Computed values

Calculations on a Zn atom (neighbours O at 1.86, 2.07 and 2.10 Å; H at 1.59 Å; nearest metal Ga at 2.72 Å; 1.59 Å from the defect) at interstitial H (charge -1; as H on metal; nearest metals Zn at 1.6 Å, Zn at 1.7 Å, Ga at 2.5 Å, Ga at 2.8 Å and In at 3.5 Å) in a-InGaZnO4 with HSE06 on r²SCAN geometries (remark: such values missed their lab check; a learned potential made the glass; usually not the lowest form at this charge; includes a lasting rearrangement of the glass) yield a C_Q(⁶⁷Zn) of -33.0 MHz and a quadrupolar asymmetry of 0.81.